* Al(111)/wz-Al<sub>0.67</sub>Sc<sub>0.33</sub>N(0001)/Al(111) heterostructure under short-circuit conditions, 8 cation planes thick, ordered alloy with zigzag chains of the rarer cation, fcc Al strained to fit the film, abrupt single-domain model, with 1 N added for each outermost cation at its top interface: RPBE on r2SCAN+rVV10 geometries (remark: not checked against measurements; an electrode reconstructed; a band edge is near the Fermi level in r2SCAN+rVV10, so carriers may spill into the film) up-minus-down polarization difference in n-type SBH, averaged over both electrodes -0.83 eV
* ZrSiO<sub>4</sub> (amorphous), reaction Zr-O + H2O → Zr-OH + H-O of one molecule with one Zr-O bond, at one 2.02 Å bond picked for a low product, with the attacked Zr bonded to 6 O, and the leaving O to 3 Zr at angles of 92° and 159° to the bond, before the molecule comes: r2SCAN+rVV10 (remark: a learned potential made the glass) Bader charge on the attacked Zr atom 2.74 e, net atomic charge of the leaving O from Bader analysis -1.25 e
* interstitial H in amorphous In-Zn oxide (In:Zn = 2:1), 32 sampled sites that can trap electrons, Fermi level at the conduction band minimum: DFT-r2SCAN (remark: a learned potential made the glass) fraction of sites with thermodynamically stable charge state +1 100 %
* clean Ir(111), surface Ir atom (bonded to 9 Ir, and to Ta of the adsorbate; 0.1 Å above the adsorbate-free surface's top heavy atom) beside intact adsorbed Ta(NMe2)5, adsorption density 0.98 nm⁻²: r2SCAN ΔSCF on r2SCAN+rVV10 geometries (remark: its lab check passed, but had no case like this; partly dissociated, with a bond stretched by over 18%) Ir 4f7/2 core-level binding energy (CLBE, Fermi-level reference, aligned to one measured peak) 60.32 eV, ΔE<sub>B</sub>(Ir 4f7/2) relative to the substrate line -0.49 eV, initial-state contribution to the substrate-referenced iridium 4f7/2 binding-energy shift -0.60 eV, Ir 4f7/2 final-state shift vs. the substrate line 0.11 eV
* a-InGaZnO<sub>4</sub>, O atom (of those within 4 Å) whose 1s level changes most at an O vacancy (charge +2): r2SCAN with a full core hole (remark: such values missed their lab check; a learned potential made the glass; some sites include a lasting rearrangement of the glass) shift of the onset of the O K-edge absorption (relative to the same atom without the defect, mean over the 6 sites where it's bonded to 1 In, 1 Ga and 1 Zn) -0.18 eV, shift of the onset of the O K-edge absorption (relative to the same atom without the defect, mean over the 9 sites where it's bonded to 1 In, 1 Ga and 2 Zn) 0.11 eV, chemical shift of the O K-edge NEXAFS onset from the same atom's defect-free value, mean across the 3 sites with 1 In and 2 Zn in the first coordination shell -0.04 eV, 64-site average of the O K-edge NEXAFS centroid shift with respect to the same atom in the defect-free cell -0.10 eV, change in centroid energy of an atom's O K-edge absorption on introducing the defect, lowest of 64 sites -0.75 eV, ΔE<sub>centroid</sub> (O K-edge XAS, same atom with defect minus without, max over 64 sites) 0.60 eV
* HN(CH<sub>3</sub>)<sub>2</sub> adsorbate on the mixed molybdenum/nitrogen termination of beta-Mo<sub>2</sub>N(001): optB88-vdW//rev-vdW-DF2 (remark: the same calculation in rev-vdW-DF2 missed its lab check) adsorption energy, with more negative values meaning stronger binding -1.57 eV, formation energy relative to CH<sub>4</sub>(g), NH<sub>3</sub>(g) and H<sub>2</sub>(g) 0.31 eV
* clean Ru(0001), reaction Ru(tmm)(CO)3 → Ru(tmm)(CO)2* + CO* (Ru(tmm)(CO)3 = tricarbonyl(trimethylenemethane)ruthenium) at a full inhibitor layer of pentanenitrile (bound by BuCN → C5H8N* + ½ H2; 2.5 per nm²), 1.57 nm² supercell: r2SCAN+rVV10 (remark: not checked against measurements; the inhibitors move aside, over an unknown barrier) energy of the adsorbed products relative to the separated reactants -1.03 eV
* a free-standing (-111) film of 5 cation layers cut from monoclinic (P21/c) Hf0.5Zr0.5O2, Hf and Zr in alternate planes, with 5 H2O taken up on each face per 44 Å² cell: LDA on r2SCAN+rVV10 geometries (remark: not checked against measurements; some molecules are loosely bound and turn easily; sensitive to the arrangement of H) magnitude of the vacuum-level step across the film 0.11 eV
* dissociation of adsorbed C<sub>2</sub>H<sub>4</sub> into 2 adsorbed CH<sub>2</sub> on the Al-terminated Al<sub>3</sub>Ti(110) surface: rev-vdW-DF2 breaking C–C bond length in the transition state 2.25 Å, magnitude of the TS imaginary frequency with the slab atoms held fixed 408 cm^-1, q<sub>Bader</sub>(ads) at the TS -1.90 e, ZPE correction to the forward barrier -0.09 eV
* Si(110), with one H on each top Si atom, etch step (*Si)(*SiH)2SiH + HF(g) → (*Si)(*SiH)SiHF + *SiH2 (HF breaking the Si-Si chain bond), 1.25 nm² cell: transition-state theory on HSE06-D3(BJ)//r2SCAN+rVV10 with a CCSD(T) cluster correction (remark: r2SCAN+rVV10 missed its lab check on barriers) log10 of the elementary-step rate per free surface site in s⁻¹ from the gas at p = 1 Torr and T = 25 °C -31.6, log10 of the elementary-step rate per free surface site in s⁻¹ from the gas at p = 1 Torr and T = 250 °C -16.6, log10 of the elementary-step rate per free surface site in s⁻¹ from the gas at p = 1 Torr and T = 600 °C -8.4
* the reaction N(CH3)2* + HCOOH* → HN(CH3)2* + HCOO* on W(110): r2SCAN+rVV10//rev-vdW-DF2 (remark: the same calculation in rev-vdW-DF2 missed its lab check) E<sub>a</sub> relative to separately adsorbed reactants 0.65 eV
* TiN (space group Fm-3m), molybdenum diffusion via vacancies, substitutional on the Ti site, paired with V_Ti: RPBE on r2SCAN geometries (remark: the same calculation in r2SCAN missed its lab check) diffusion activation energy at constant vacancy concentration 3.79 eV
* bare TiN(100) versus amorphous SiO2 with 4.1 OH per nm², initial uptake of tricarbonyl(trimethylenemethane)ruthenium after the inhibitor trimethoxy(propyl)silane (100 Pa; a layer with a one-molecule gap in each cell wherever it stays), precursor at 10 Pa: transition-state theory on rev-vdW-DF2//r2SCAN+rVV10 (no better than guessing on published processes) (remark: this method missed its lab check on sticking probabilities; first steps on ideal surfaces, not a film's selectivity; one patch of a glass that a learned potential made; the limits are for a further step that takes 1 s or no time; the reference surface relaxed to a lower form; the slab has a lower form; this approach missed its lab check on selectivity) lower limit of the base-10 logarithm of the rate of uptake on TiN(100) relative to that on SiO<sub>2</sub> at 150 °C 2.6, lower limit of the base-10 logarithm of the rate of uptake on TiN(100) relative to that on SiO<sub>2</sub> at 250 °C -0.4, lower limit of the base-10 logarithm of the rate of uptake on TiN(100) relative to that on SiO<sub>2</sub> at 350 °C -2.2, log10(r_TiN(100)/r_SiO<sub>2</sub>) upper bound (150 °C) 7.3, log10(r_TiN(100)/r_SiO<sub>2</sub>) upper bound (250 °C) 7.9, log10(r_TiN(100)/r_SiO<sub>2</sub>) upper bound (350 °C) 8.5
* gas-phase reaction Al(CH3CH(CH3)O)(CH3)2 + SiF(OH)(OSiH3)2 → Al(OSiF(OSiH3)2)(CH3CH(CH3)O)(CH3) + CH4, second reactant: a molecular model of a silanol beside a fluoride; surface modeled: silica: ωB97X-D3(BJ) (remark: the new group bends back onto the metal, which a surface may not allow) length of the newly formed Al–O bond in the first product 1.72 Å, MBO(Al–O) for the new bond in the first product 1.04, Hirshfeld stockholder charge on the first product's aluminum atom 0.59 e
* monoclinic HfO2 (space group P21/c), Zr on Hf's site next to a vacancy of O, charge +2, on the O site with 3 Hf at 2.04 to 2.14 Å, atom: Hf with 6 O at 2.02 to 2.15 Å, 2.3 Å from the defect: PBEsol ΔSCF on r2SCAN geometries (remark: such values missed their lab check, which had only other elements; the frozen core may make Hf's shifts 10 to 20% too large) binding-energy shift of the Hf 4f photoemission peak from its position in the defect-free material 0.54 eV
* gas-phase reaction Ni(PF3)2 → Ni(PF3) + PF3: PBE0-D3(BJ) (remark: this method missed its lab check) DH_298 (bond dissociation enthalpy) 160.6 kJ/mol, reaction entropy at 298 K and 1 bar 147 J/(mol K)
* Rh(CH<sub>2</sub>CHCH<sub>2</sub>)(CO)<sub>2</sub>* → Rh(CH<sub>2</sub>CHCH<sub>2</sub>)(CO)* + CO* on Rh(111): RPBE//rev-vdW-DF2 activation barrier relative to the adsorbed reactant 0.22 eV, transition-state energy referenced to the vapour-phase reactant -1.41 eV
* otherwise H-covered Ge(110), reaction AsCl3(g) → AsCl2* + Cl* (dissociative adsorption) at two bonded surface atoms (bare Ge and bare Ge), 1.36 nm² cell: HSE06-D3(BJ)//r2SCAN+rVV10 (remark: r2SCAN+rVV10 missed its lab check on barriers) activation barrier relative to the adsorbed state 0.14 eV, apparent barrier referenced to separated reactants -0.56 eV, activation energy of the reverse reaction 1.81 eV, maximum uphill energy along the reaction pathway, from any state to any later one 0.14 eV
* wurtzite-type AlN with lutetium substituted on 8.33% of the cation sites, zero pressure, one Al<sub>44</sub>Lu<sub>4</sub>N<sub>48</sub> SQS, single-domain state: DFT-r2SCAN (remark: not checked against measurements) elastic constant C<sub>11</sub> 367 GPa, elastic constant C<sub>12</sub> 139 GPa, elastic constant C<sub>13</sub> 115 GPa, elastic constant C<sub>33</sub> 330 GPa, elastic constant C<sub>44</sub> 113 GPa
* rutile-structured TiO<sub>2</sub>, (100) film strained 25% of the way to the lattice of WO2, space group Pnnm: r2SCAN+rVV10 (remark: not checked against measurements) E(strained) − E(stress-free) 11.1 meV per formula unit, average in-plane stress (tensile positive) -2.1 GPa, in-plane strain imposed via the basal lattice parameter (positive = tensile) 1.65 %, in-plane strain imposed via lattice parameter c (positive = tensile) -1.51 %
* polar orthorhombic (Pca21) HfO2 with Lu on 6.25% of the cation sites and Nb on 6.25% of the cation sites, stress-free, one quasi-random Hf28Lu2Nb2O64 cell, uniform polarization reversal through the tetragonal structure: DFT-PBEsol (remark: the same calculation in r2SCAN+rVV10 missed its lab check; real films switch at far lower fields) intrinsic switching field from the maximum slope of the energy path, forward 17.6 MV/cm, intrinsic coercive field for backward switching, from the steepest slope of the energy path 17.2 MV/cm
* dissociation of adsorbed SiCl<sub>2</sub> into adsorbed SiCl and Cl on Cu(111): harmonic transition-state theory on r2SCAN+rVV10//rev-vdW-DF2 (remark: the same calculation in rev-vdW-DF2 missed its lab check on barriers) decadic logarithm of the forward rate coefficient in s⁻¹ at 200 °C 9.9, decadic logarithm of the forward rate coefficient in s⁻¹ at 300 °C 10.4, decadic logarithm of the forward rate coefficient in s⁻¹ at 400 °C 10.7, lg(k<sub>rev</sub>/s⁻¹) at 300 °C, site-normalised, unit coverages 8.2, log10 of the probability of reaction per surface impingement from the gas at 300 °C 0.0
* gaseous CF2ICF2I, name: tetrafluoro-1,2-diiodoethane: B2GP-PLYP-D3(BJ)//ωB97X-D3(BJ) vertical IP 10.04 eV
* gaseous TiCl3(OEt), name: trichloro(ethoxo)titanium: binary-encounter-Bethe (BEB) theory on Hartree-Fock orbitals with an ωB97M-V threshold (remark: not checked against measurements; Hartree-Fock's electronic state may differ from DFT's) electron-impact TICS at 12 eV 0.0987 Å², electron-impact TICS at 15 eV 1.43 Å², electron-impact TICS at 20 eV 5.59 Å², electron-impact TICS at 30 eV 11.6 Å², electron-impact TICS at 50 eV 16.7 Å², electron-impact TICS at 70 eV 18.0 Å²